Computed values

Calculations on K4ZnF6 (space group No. 167) with phonons at Γ and the response to a field (r2SCAN) yield a static permittivity, as AMSET was given it of 6.2 and a polar phonon's effective energy of 39 meV.

With r²SCAN, we obtain for Ca3GeN3 (space group No. 148) a lattice thermal conductivity in its best direction at 300 K by the Boltzmann equation in r2SCAN of 7.13 W/(m K).